Simulation summary

According to r2SCAN meta-GGA, substitutional Sn on the Si site in dinickel silicide (Ni2Si) (#62) has a q_Bader(Sn) of 0.55 e, a Sn magnetic moment of 0 μB, a relaxation volume of 9.7 Å^3, a minimum Sn-Ni distance of 2.44 angstrom and a minimum Sn-Si distance of 3.12 angstrom.
According to r2SCAN meta-GGA, a Sn–Zr defect pair (Sn(Hf)–Zr(Hf)) in monoclinic hafnia (#14) (charge 0, atom: Sn with 7 O at 2.04 to 2.39 Å, part of the defect) has a ground-state Bader charge of Sn of 2.56 e.
According to r2SCAN meta-GGA, a Na–Y defect pair (Na(Sn)–Y(Sn)) in alpha-tin monoxide (in the q = 0 charge state) has a Bader effective charge of an individual Sn atom at a distance of 5.0 Å from the defect center of 1.32 e.
At the r2SCAN on r2SCAN+rVV10 geometries level, a surface Sn atom (bonded to 5 O, and to O of the adsorbate; 1.5 Å below the adsorbate-free surface's top heavy atom; one of 2 alike) beside reacted HCOOH (split into CHO2 (on Sn) and H (on O)) on pristine (110) facet of rutile-type SnO2 (adsorbed at an areal density of 0.78/nm²) (remark: other products may be lower) shows a ground-state Bader charge of Sn of 2.57 e and a net Bader charge of the core-ionized tin atom, core-hole charge included of 2.87 e.
At the r2SCAN meta-GGA level, Sn-for-W substitution in amorphous WSi2 (mean across local environments, one per site) (remark: a learned potential made the glass) shows a net atomic charge of Sn from Bader analysis of 0.30 e, a Bader volume of Sn of 18.2 Å^3, an atomic magnetic moment of Sn of 0 μB and a nearest-neighbour distance from Sn of 2.61 angstrom.
According to r2SCAN meta-GGA, an extra Sn atom in amorphous Ta2O5 (charge +4, mean over cells' lowest sites) (remark: a learned potential made the glass) has a net atomic charge of Sn from Bader analysis of 2.61 e and a net spin magnetization of 0.0 μB.